At the DFT-PBEsol level, cubic Fe [Fm-3m] (remark: doubtful) shows a net moment of 0.06 μB/atom. As measured, Fe (Im-3m) has a saturation moment per atom of 2.22 μB (bulk).
According to TASK, In2Al3P2As3 [Imm2] has a mean electron mass of 0.37 m_e.
According to DFT (r2SCAN), a (110)-oriented tetragonal LaScAl2 surface [P4/mmm] (12.5 Å film) has a work function of 3.28 eV.
At the vdW-DF level, a (110)-oriented tetragonal HfAuAg surface [P4/mmm] (5.0 Å film) shows a work function of 4.05 eV.
At the hybrid DFT (HSE06) level, the (010) surface of CaPtGa2 [Cmcm] (10.1 Å film) shows a density of states within about 0.2 eV of the Fermi level of 0.394 states/eV per atom.
At the optPBE-vdW level, neutral antisite Ag on the In sublattice in rhombohedral Pd2AgCuIn [R3m] (35-atom cell) shows a density of states within about 0.4 eV of the Fermi level of 0.552 states/eV per atom.
According to rev-vdW-DF2, P substituting for C in NaCN4H3O [Pmma] (1 in 4) has a net spin moment of the cell of 1 μB and a largest spin moment on one atom of 0.193 μB.
At the HISS level, a Lu-for-Nb substitution in A15 Nb3Ir (2.08% Lu) shows a density of states within about 0.4 eV of the Fermi level of 0.361 states/eV per atom.
At the hybrid DFT (HSE06) level, a (100)-oriented tetragonal SrAuAs surface [I41md] (8.8 Å film) (remark: doubtful: this k-mesh is coarse for a metal) shows a work function of 3.09 eV.
According to DFT-PBEsol, trigonal ordered Hf0.5Ti0.5N [P-3m1] has a calculated band gap of 0.00 eV.
At the DFT (r2SCAN) level, a neutral vacant Al site in tetragonal Ti4Fe5Al [P4/mmm] (40-atom cell, from the pure elements) shows a defect formation energy of 4.12 eV.
At the DFT (r2SCAN) level, the (11-20) surface of Ti4C3O [R-3m] (7.6 Å film) shows a surface energy of 3.22 J/m2.
At the HISS level, a (100) film of LaIr2Al2 (about 8 Å thick (on the ordered crystal's own axes), with In for the outermost Al) shows a calculated band gap of 0.00 eV.
According to r2SCAN+SOC, Pd substituting for V (7-fold site) in V5S4 [I4/m] (1 in 15) (remark: doubtful: the average over energy may be far from the value at the Fermi level itself, and can even change the other way) has a density of states within about 0.4 eV of the Fermi level of 0.566 states/eV per atom.
According to DFT-PBEsol, a neutral I vacancy (site 2 of 2) in NbCl2I2 [Immm] (40-atom cell) has a net spin moment of the cell of 0.974 μB and a largest spin moment on one atom of 0.202 μB.
According to OFR2, Bi2InFeO6 [R3] has a calculated widest gap near the Fermi level of 1.059 eV and a calculated gap between filled and empty levels of 1.059 eV.
According to hybrid DFT (HSE06), Ge at a substitutional site in rhombohedral graphite (C) [R-3m] (1 in 50) (remark: doubtful: it includes the strain energy of another functional's geometry) has a substitution energy of 5.57 eV.
According to DSH, neutral interstitial F in monoclinic ScInCrF6 [C2] (27-atom cell) has a calculated widest gap near the Fermi level of 6.454 eV, a calculated gap between filled and empty levels of 6.454 eV, a net spin moment of the cell of 11 μB and a largest spin moment on one atom of 3.414 μB.
According to DFT-PBEsol, Au substituting for Hg in HgS [P42/mnm] (1 in 16) has a substitution energy of 1.18 eV.
At the optPBE-vdW level, a (010) film of MgCdZn3Te5 (about 9 Å thick (on the ordered crystal's own axes), with Se for the outermost Te) shows an ionization energy of 5.63 eV.
According to optB86b-vdW, a (11-20)-oriented B8 BaO surface (15.0 Å film) has a calculated band gap of 0.74 eV. In experiments on bulk BaO (Fm-3m), the band gap is 4.2 eV (single crystal).
At the HSE06+D3 level, a sheet of monoclinic ordered Hf0.4Zr0.6Se2 [C2/m] (2 layers) shows a calculated smallest direct gap of 1.180 eV.
According to PBEsol+DMFT, tetragonal Zr3Ti2Ag [P4/mmm] has a calculated band gap of 0.00 eV.
At the hybrid DFT (HSE06) level, a Sr-for-La substitution in rhombohedral LaScB2O6 [R-3] (1 in 4) (remark: doubtful: it includes the strain energy of another functional's geometry) shows a substitution energy of 4.88 eV.